Ag diffusion along the Ru(0001)/Ti-terminated TiN(111) coincidence interface, matched at 16:13 surface cells, rotated by 13.9°, TiN strained by 0.3% and 0.3%
functional: RPBE
remark: the same calculation in r2SCAN missed its lab check; an idealized interface
energy of the substitutional Ag above the most stable state of Ag there: 0.00 eV
energy of the pair of substitutional Ag and a vacancy on Ru sites above the most stable state of Ag there: 1.28 eV